Calculated properties

1. paratellurite (TeO₂), (001) surface plane, t_film = 5.6 Å: PBE+D3(BJ) VBM depth below vacuum 6.07 eV